DFT results

tetragonal SrSnAs$_2$ [I4/mcm, no. 140] | HSE06 with spin-orbit coupling | HSE06 direct–fundamental gap difference including SOC 0.67 eV | HSE06 band gap reduction due to spin-orbit coupling 0.02 eV
triclinic Nb$_2$TeSe$_3$I$_4$ [P1, no. 1] | r²SCAN+D4 | mean atomic volume 31.9 Å^3/atom
orthorhombic CaY$_{14}$HfON$_{15}$ [Pmma, no. 51] | r²SCAN+rVV10 | theoretical density 6.14 g/cc | energy relative to competing phases 9 meV per atom | cohesive energy of the solid 6.63 eV per atom | N(E$_F$) 0.07 per eV per atom
O1-cobalt(IV) oxide [P$\bar{3}$m1, no. 164] | r²SCAN+U+rVV10 | theoretical minimum direct band gap 1.68 eV
orthorhombic Cs$_2$LiAlAs$_2$ [Cmce, no. 64] | hybrid DFT (HSE06) | theoretical minimum direct band gap 1.95 eV | theoretical band gap including spin-orbit coupling 1.84 eV
tetragonal Ba$_2$ThTe$_4$ [I$\bar{4}$2d, no. 122] | hybrid DFT (HSE06) | theoretical energy band gap 1.75 eV
monoclinic Li$_2$SrBr$_4$ [C2/m, no. 12] | DFT (r2SCAN) | mean atomic volume 29.1 Å^3/atom
La2MgGe2 [P4/mbm] | DFT (r2SCAN) | mean atomic volume 26.1 Å^3/atom
cubic ScTi$_3$Ni$_{12}$ [Im$\bar{3}$m, no. 229] | DFT (r2SCAN) | magnetization M 0.00 μB/atom
monoclinic Ba$_2$Ca$_3$O(O$_2$)$_4$ [C2, no. 5] | DFT (r2SCAN) | bulk modulus 82 GPa
cubic Zr$_3$Pt [Pm$\bar{3}$n, no. 223] | DFT (r2SCAN) | magnetization M 0.00 μB/atom
PdPt3Pb4 [P-3m1], (10-10) surface | DFT (r2SCAN) | work function Φ 4.06 eV
W3Mo3Al2 [R32], (13-41) surface | DFT (r2SCAN) | surface energy per unit area 3.31 J/m²
tetragonal ScOs$_5$Al$_7$ [I4mm, no. 107] | DFT (r2SCAN) | modulus of rigidity (G) 120 GPa | Young's modulus 301 GPa
(001)-oriented monoclinic Nb$_2$VS$_4$ surface [P2$_1$/m, no. 11] | DFT (r2SCAN) | surface energy per unit area 0.71 J/m²
GaV3O9 [C2/c] | DFT (r2SCAN) | magnetization M 0.00 μB/atom
cubic Mg$_4$Se$_3$S [Pm$\bar{3}$m, no. 221] | the study of doping limits (r²SCAN+rVV10, against HSE06's band edges) | VBM-referenced Fermi energy at the hole-doping limit 0.27 eV | depth of the n-type pinning level below the bottom of the conduction band -0.26 eV | larger of the doping-limit offsets E$_C$ − E$_{lim}$(n) and E$_{lim}$(p) − E$_V$ 0.27 eV
hexagonal Mn$_2$InN [P6$_3$/mmc, no. 194], compare: mixture | RPBE against the same mixture relaxed again | RPBE energy relative to the mixture of competing phases 58 meV per atom
tetragonal BeGa$_2$GeAs$_4$ [I$\bar{4}$, no. 82] | r²SCAN+rVV10 | modulus of rigidity (G) 53 GPa | Young's modulus 129 GPa
trigonal nickel diarsenate [P$\bar{3}$, no. 147] | r²SCAN+rVV10 | largest atom-resolved magnetic moment 1.62 Bohr magnetons | magnetic polarization J 0.00 T | energy by which FM order is favored over the best competing order -9 meV per magnetic atom
ScGa3O6 [Pna21], (010) surface | DFT (r2SCAN) | surface energy per unit area 1.61 J/m²
orthorhombic Ac$_2$Pd$_6$Si [Pmmn, no. 59] | DFT (LDA) | bulk modulus 135 GPa
triclinic Ag$_7$BeCdIn$_{23}$As$_{16}$Se$_{16}$ [P1, no. 1] | HSEsol | theoretical density 5.71 g/cc | energy relative to competing phases 19 meV per atom
(013)-oriented orthorhombic Ir$_2$Si surface [Pnma, no. 62] | DFT (r2SCAN) | work function Φ 5.21 eV